Simulation summary

Formula & Case & Method & Remark & Change in the anion's energy on relaxing from the neutral's geometry (the anion is rearranged) [eV] \\
\hline
gaseous TaCl2(OH) & name: dichloro(hydroxo)tantalum & ωB97M-V//ωB97X-D3(BJ) & a ground state's spin is unsure; spin-contaminated & -0.29 \\